HSE06 run on SnPbSb2O4ICl (Cm), 2 + 2 superlattice finished: avg. distance from Pb to its 4 NNs = 2.578 Å, avg. distance from Sn to its 4 NNs = 2.392 Å